Simulation summary

crystal & case & functional & remark & ¹⁴N isotropic hyperfine coupling constant [MHz] & nitrogen-14 anisotropic hyperfine parameter (A∥ − a)/2 [MHz] \\
\hline
β-silicon nitride & substitutional phosphorus on the silicon site neighboring interstitial hydrogen (P_Si–H_i), charge +1, spin 1/2, about C1 symmetry, nucleus: N with 1 P at 1.66 Å and 2 Si at 1.79 Å, 2.47 Å from the atom with the most spin & r2SCAN on HSE06 geometries & this charge is never the stable one; in a test radical the isotropic part was over 25% off the all-electron value & 5.03 & 2.27 \\